amorphous oxide with a metal composition of In:Ga:Zn = 1:1:2, Zn atom (neighbours O at 1.89, 1.92 and 1.94 Å; H at 1.75 Å; nearest metal Ga at 2.92 Å; 1.75 Å from the defect) at an O vacancy holding one H (charge +1; as H on metal; the missing O was bonded to 2 In and 2 Zn; nearest metals Zn at 1.9 Å, In at 2.1 Å, In at 2.5 Å, Zn at 3.0 Å and Ga at 3.4 Å) | HSE06 on r2SCAN geometries (remark: such values missed their lab check; a learned potential made the glass) | ⁶⁷Zn NQCC (C_Q) 19.7 MHz | ηQ 0.51
sinoite (Si2N2O), B-on-Si substitution (BSi), charge 0, spin 1/2, about C1 symmetry, nucleus: Si with 1 O at 1.61 Å and 3 N at 1.69 to 1.81 Å, 1.81 Å from the atom with the most spin, mean of 2 alike | r2SCAN on HSE06 geometries (remark: the isotropic part lacks core polarization) | ²⁹Si a_iso 25.2 MHz | silicon-29 dipolar hyperfine coupling constant (A∥ − A_iso)/2 0.32 MHz